Calculated properties

* thermal ALD of NiSi on Ni/Si-terminated NiSi(010) (axes b < a < c) from Ni(acac)2, then SiH3CH3, doses: 10 Pa for 2 s then 100 Pa for 10 s, with 5 s purges, acac: acetylacetonate: a mean-field microkinetic model on RPBE//rev-vdW-DF2 (worse than guessing on published processes) (remark: this model missed its lab check; may include a sideways shift of the top layer, which this method favours; the precursor already loosens a ligand as it lands; the model has no sink for the precursor's carbon, so any that stays limits growth; saturation is unsure, as dense layers rebuild the surface; no growth of NiSi, with solid SiO2 favoured; that may be false, as this functional puts deposition too far uphill; not yet steady) net Ni GPC at 100 °C 0.00 atoms/nm², net Si GPC at 100 °C 0.00 atoms/nm²
* SiH(NMe2)3 adsorbed on hydroxylated bixbyite In2O3(111), with 3.4 bridging OH per nm², molecular adsorbate, areal density 0.56 nm⁻²: r²SCAN+rVV10 (remark: at best metastable, as a reacted form is lower in r2SCAN+rVV10) Bader net charge on the adsorbed molecule or its fragments 0.09 e, change in vacuum level on adsorption -0.43 eV
* zinc-blende Si0.5Ge0.5, vanadium in an interstitial position, an ordered alloy, charge +1, spin 2, about Td symmetry, nucleus: Ge with 4 Si at 2.40 Å, 6.21 Å from the atom with the most spin, mean of 24 alike: HSE06 (remark: the ground state is unsure; a mean over unlike nuclei or directions; the isotropic part lacks core polarization) ⁷³Ge A-tensor principal component with the smallest absolute value -0.39 MHz, principal HFCC A(⁷³Ge), intermediate in magnitude -0.42 MHz, germanium-73 hyperfine interaction along the principal axis of strongest coupling -0.53 MHz
* clean (110) facet of NiAl, ordered monolayer of the thiol C11H24S (R-SH → RS* + ½ H2, R = undecyl), Γ = 4.33 molecules nm⁻², 1/cell: r²SCAN+rVV10 on rev-vdW-DF2 geometries (remark: this kind of calculation missed its lab check; such changes were mostly too negative) work function difference (coated minus uncoated) -1.35 eV
* O adatom on Mo(321) precovered with 1.2 ethylbenzene molecules per nm², 1.67 nm² cell, PhEt: ethylbenzene: r²SCAN+rVV10//rev-vdW-DF2 (remark: the same calculation in rev-vdW-DF2 missed its lab check on clean surfaces) formation energy with H2O(g) and H2(g) as reference states -2.01 eV
* amorphous 2:1:1 indium-gallium-zinc oxide, In atom (with a share of the trapped electrons; neighbours O at 2.15, 2.22, 2.30, 2.41 and 2.50 Å; nearest metal Ga at 2.80 Å; 1.76 Å from the defect) at an O vacancy holding one H (charge -1; as H on metal; the missing O was bonded to 1 In, 1 Ga and 1 Zn; nearest metals Ga at 1.5 Å, In at 1.8 Å, Zn at 2.1 Å, In at 3.6 Å and In at 3.6 Å): LAK on r²SCAN geometries (remark: such values missed their lab check, which had only other elements; a learned potential made the glass; it may ionize in a larger cell; metals trap two of the electrons, and in HSE06 such forms are almost never as stable as charge +1) QCC C_Q for In-115 209 MHz, quadrupole asymmetry parameter η 0.38
* amorphous HfO2 with 6.7 OH per nm², band of the antisymmetric Hf-O stretch of O bonded to two Hf (mixed with the bend of OH bonded to two Hf; one mode per cell) at the reacting site after the step O-H* + HfCl4 → O-HfCl3* + HCl, 1.2 nm² cell: PBEsol (remark: not checked against measurements; one small patch, and a learned potential made the glass; the product may have lower forms; rough, from few k-points) in-plane infrared intensity I_x + I_y per cell 510 km/mol
* reaction Si3H8* → SiH3SiH2SiH2* + H* on Si-terminated PtSi(011) (axes b < a < c) precovered with 3.8 CH2CHCH2 per nm², cell cross-section 1.58 nm^2: rev-vdW-DF2 (remark: this method missed its lab check on clean surfaces' barriers; the saddle has no imaginary mode on a rigid slab; it binds differently on the clean surface) ΔE_a,app (covered − clean), with gas-phase reference states 0.45 eV
* Ni(CH2CHCH2)(CH2CHCH)–H bond-breaking step Ni(CH2CHCH2)2* → Ni(CH2CHCH2)(CH2CHCH)* + H* on Ni-terminated δ-Ni2Si(100) (b < a < c) with 5.7 Cl nm⁻² preadsorbed, cell cross-section 1.05 nm^2: r²SCAN+rVV10//rev-vdW-DF2 (remark: the same calculation in rev-vdW-DF2 missed its lab check on clean surfaces' barriers; it binds differently on the clean surface) ΔE_a,app (covered − clean), with gas-phase reference states 1.65 eV
* cubic Y2O3 [Ia-3], N on O's site next to N on O's site, charge +3, spin 1/2, about C1 symmetry, nucleus: N with 1 N at 1.18 Å and 3 Y at 2.42 to 2.95 Å, part of the defect and with the most spin: r²SCAN on HSE06 geometries (remark: in a test radical the isotropic part was over 25% off the all-electron value) isotropic ¹⁴N hfcc 17.1 MHz, ¹⁴N anisotropic hyperfine constant b (A∥ = a + 2b) 23.7 MHz
* Si dangling bond (Si₂Ge back-bonds) near the interface of SiO2 with Si0.5Ge0.5(001) strained to the Si lattice, 0.8 Å into the Si0.5Ge0.5 from interface 2, total charge 0, reaction: Si• + HCl → Si-Cl + H: HSE06 (remark: one path at one site in one model; a route with other bond changes is lower; the released atom ends up bonded, not free; not checked against measurements) relative energy of the transition state (zero: separated neutral dangling bond and HCl gas molecule) 1.84 eV
* aluminium nitride, Ni at the Al position, q = -1, 2 unpaired e⁻, directional avg., excl. free-carrier scattering: r²SCAN + T-matrix and Boltzmann transport (remark: this method missed its lab check on dopants that give free carriers; the defect's scattering is probably a little low; leaves out scattering by the defect's spin or reorientation) lattice thermal conductivity at 300 K for a defect concentration of 1 × 10¹⁷ cm⁻³ 343 W m⁻¹ K⁻¹, phononic thermal conductivity at 300 K with 1 × 10¹⁸ defects per cubic centimeter 330 W m⁻¹ K⁻¹, lattice thermal conductivity (LTC) with 1 × 10^19 defects/cm^3 at T = 300 K 264 W m⁻¹ K⁻¹, phonon thermal conductivity at 300 K and a defect density of 1 × 10²⁰ cm⁻³ 133 W m⁻¹ K⁻¹, lattice thermal conductivity at 300 K for a defect concentration of 1 × 10²¹ cm⁻³ 41.5 W m⁻¹ K⁻¹
* β-Si3N4(0001) with 6.0 NH2 and 6.0 NH per nm², band of the Si-N stretch of NH2 bonded to Si (mixed with the motion of the slab's own bonds; 4 modes per cell) at the reacting site after the step Mo(CO)6 → Mo(CO)5* + CO, 1.5 nm² cell: PBEsol (remark: such values missed their lab check in r2SCAN+rVV10; the product may have lower forms) mean harmonic wavenumber weighted by IR intensity 830 cm^-1
* pseudomorphic Al0.25Ga0.75N on GaN(0001), N atom (bonded to 1 Al at 1.90 Å and 3 Ga at 1.95 to 1.96 Å; 3.2 Å from the defect's centre; 1.0 Å into the Al0.25Ga0.75N from the interface at the Ga face (0001) of GaN) at an N vacancy (charge 0; spin moment 1 μB; 1.0 Å into the Al0.25Ga0.75N from the interface at the Ga face (0001) of GaN) in a stack: HSE06 ΔSCF (remark: atoms' shifts narrowly missed their lab check; one small model of the interface; the alloy is an ordered stand-in; the mean of any spin-split line) ΔBE (N 1s, same atom, with defect minus without) -0.16 eV
* N2H4 on PF3-precovered Rh(111) (3.0 PF3/nm²), cell cross-section 1.01 nm^2: RPBE//rev-vdW-DF2 (remark: the same calculation in rev-vdW-DF2 missed its lab check on clean surfaces) adsorption energy E_ads (negative = bound) -0.75 eV, change in adsorbate binding energy from the clean surface (positive = weakened, negative = strengthened) -0.15 eV
* titanium carbosilicide [P63/mmc], Ag diffusing by the vacancy mechanism, on the Si sublattice, in a pair with one Si vacancy: RPBE on r²SCAN geometries (remark: the same calculation in r2SCAN missed its lab check) activation energy of diffusion at a fixed vacancy concentration 0.71 eV
* In-Ga-O in the amorphous phase (In:Ga at. ratio 3:1), O atom (bonded to 1 In and 2 Ga; 3.21 Å from the defect) at an O vacancy (charge 0; the missing O was bonded to 2 In and 2 Ga; nearest metals Ga at 1.7 Å, In at 2.3 Å, Ga at 2.4 Å, In at 2.5 Å and Ga at 3.5 Å): LAK on r²SCAN geometries (remark: such values missed their lab check; a learned potential made the glass; the structure isn't a minimum in HSE06; it may ionize in a larger cell) C_Q(¹⁷O) 3.41 MHz
* polar orthorhombic (Pca21) Hf0.75Zr0.25O2 with Al on 6.25% of the cation sites and compensating vacancies on 1.56% of the O sites, stress-free, one quasi-random Hf23Zr7Al2O63 cell, uniform polarization reversal with oxygen crossing the cation planes, through Pbcm: r²SCAN (remark: not checked against measurements) ΔE_sw (switching barrier) 161.4 meV per formula unit, ΔE(reversed − initial), same dopant site occupancy 10.4 meV per formula unit, P_sp (half the switching charge along c) 74.0 μC/cm²
* gas-phase reaction Ti(NHMe)(OMe)3 → Ti(OMe)3 + NHMe: a collision-limit estimate on ωB97M-V//PBE0-D3(BJ) (remark: not checked against measurements) log10 of an upper bound on the high-pressure rate constant in s⁻¹ at 200 °C -13.4, log10 of an upper bound on the high-pressure rate constant in s⁻¹ at 300 °C -7.7, log10 of an upper bound on the high-pressure rate constant in s⁻¹ at 400 °C -3.7
* extra Fe atom in OSG (SiCOH) in which one quarter of the bridges are CH2, total cell charge -1, mean over cells of the lowest-energy site: r²SCAN (remark: this method missed its lab check; the glass is a bond-switching model) nearest-neighbour distance from Fe 1.65 angstrom
* α-aluminum(III) oxide, F–vacancy complex (F_O–V_O), total magnetic moment 0 μB for q = -1 and 1 μB for q = -2: DD-r²SCAN (remark: the same atoms are lower as another defect) E(-/2-) - E_VBM 9.04 eV, E_CBM - E(-/2-) 1.11 eV
* amorphous 2:1:2 indium-gallium-zinc oxide, In atom (with a share of the trapped electrons; neighbours O at 2.10, 2.14, 2.15 and 2.24 Å; nearest metal Zn at 2.85 Å; 4.5 Å from the defect) at interstitial H (charge -1; as a hydroxyl; nearest metals In at 2.6 Å, Zn at 2.6 Å, Zn at 2.6 Å, In at 2.7 Å and In at 2.8 Å): HSE06 ΔSCF on r²SCAN geometries (remark: not checked against measurements; a learned potential made the glass; it may ionize in a larger cell; metals trap two of the electrons, and in HSE06 such forms are almost never as stable as charge +1; without the cell's charged background, about 0.2 eV higher per unit of positive charge) In 3d core-level binding energy shift relative to the In average in the defect-free film -1.05 eV
* In-Zn-O in the amorphous phase (In:Zn at. ratio 1:5), Zn atom (bonded to 4 O; 3.82 Å from the defect) at an O vacancy holding two H (charge +2; as one H on metal and a hydroxyl; the missing O was bonded to 4 Zn; nearest metals Zn at 1.9 Å, Zn at 2.0 Å, Zn at 2.2 Å, Zn at 2.4 Å and Zn at 2.7 Å): HSE06 on r²SCAN geometries (remark: such values missed their lab check; a learned potential made the glass) QCC C_Q for Zn-67 37.4 MHz
* indium monophosphide, O–S complex (O_P–S_P), charge state +1, total spin 1/2, point group approx. Cs: DD-PBE0 on HSE06 geometries (remark: this charge is never the stable one) total spin population on the In atoms 0.46 electrons, total spin population on the O atoms 0.10 electrons, total spin population on the P atoms 0.41 electrons, total spin population on the S atoms 0.03 electrons
* Al-site Cl at the coincidence interface of RuAl(110) on O-terminated α-quartz SiO2(0001), solute coverage 1 atom per 1.26 nm², 10:6 coincidence cell, 0° rotation, SiO2 strained 1.1% and -1%: r²SCAN (remark: not checked against measurements; an idealized interface, with no sites tried inside the SiO2; the partner has distorted; may not be fully relaxed; the host has moments that may be an artifact; the interface was relaxed in a higher electronic state; a lower, rearranged form isn't counted; the conductor would break within itself first; the fracture surfaces are metastable; the bare oxygen-rich face may have a lower form) free-surface segregation energy (substitutional, bulk RuAl reference, solute on the RuAl fracture face, negative = binding) -5.79 eV
* gaseous Cr(C11H11)2 (C11H11 has SMILES Cc1ccc(C)[c-]2cccc12), from the crystal with space group Cc, 4 formula units per primitive cell: r²SCAN on an unrelaxed geometry taken from a crystal ΔE(S = 1 → S = 2) 48 kJ/mol, ΔE(S = 1 → S = 0) 106 kJ/mol
* diamond (carbon), substitutional Na, charge 0, spin 3/2, about Td symmetry, nucleus: C with 4 C at 1.52 to 1.54 Å, 3.67 Å from the atom with the most spin, mean of 12 alike: r²SCAN on HSE06 geometries Voronoi spin population of the atom 0.010 electrons
* gaseous OF2, name: oxygen difluoride: binary-encounter-Bethe (BEB) theory on G0W0 levels//ωB97X-D3(BJ) (remark: not checked against measurements) k_ion (Maxwellian electrons, k_BT = 2 eV) 1e-17 m³/s, k_ion (Maxwellian electrons, k_BT = 3 eV) 1.6e-16 m³/s, k_ion (Maxwellian electrons, k_BT = 5 eV) 1.9e-15 m³/s, k_ion (Maxwellian electrons, k_BT = 10 eV) 1.5e-14 m³/s
* an N vacancy near the interface of HfO2 on GaN(0001), 1.5 Å into the GaN from interface 1, the Ga face, (0001), of GaN against HfO2: HSE06 (remark: one site in one model; shallow levels aren't counted; the defect moves or rebonds away from this site; includes a wider rearrangement of the stack) equilibrium trap charge state with the Fermi level at E_v of GaN 3 e, most stable defect charge when the Fermi energy is at the bottom of the GaN conduction band 1 e
* Ga-Zn-O in the amorphous phase (Ga:Zn at. ratio 1:2), Zn atom (bonded to 3 O and 1 H; to 4 O without the defect; 1.94 Å from the defect) at an O vacancy holding one H (charge +1; as H on metal; the missing O was bonded to 1 Ga and 3 Zn; nearest metals Ga at 1.8 Å, Zn at 2.0 Å, Zn at 2.3 Å, Zn at 3.1 Å and Ga at 3.4 Å): LAK on r²SCAN geometries (remark: such values missed their lab check; a learned potential made the glass; includes a lasting rearrangement of the glass) QCC C_Q for Zn-67 38.5 MHz
* α-cristobalite SiO2(101) with 4.9 single silanols per nm², band of the twist of SiH2 bonded to N and O (one mode per cell) at the reacting site after the step O-SiMe3* + SiH2(NEt2)2 → O-SiH2(NEt2)* + SiMe3(NEt2) (earlier: SiMe3(NMe2) binds at O-H and loses NMe2 as HNMe2), 1.6 nm² cell: PBEsol (remark: such values missed their lab check in r2SCAN+rVV10; the product may have lower forms) vibrational frequency in the harmonic approximation 726 cm^-1
* elementary step SiClF3* + * → SiClF2* + F* on Mo5Si3(110) with Si termination: RPBE//rev-vdW-DF2 (remark: DFT didn't follow the whole path; the reactant is unbound in this method, so this means little) E_a from the adsorbed reactant 1.07 eV